First-principles data

RbInNpCl6 [P42nm] by r2SCAN+U -> average Bader volume per Rb atom 29.0 Å^3, average Bader volume per In atom 32.4 Å^3, average Bader volume per Np atom 18.5 Å^3, average Bader volume per Cl atom 36.1 Å^3
ScRuPtZn [Pmmm] by r2SCAN -> average Bader volume per Sc atom 9.3 Å^3, average Bader volume per Ru atom 18.5 Å^3, average Bader volume per Pt atom 20.8 Å^3, average Bader volume per Zn atom 11.8 Å^3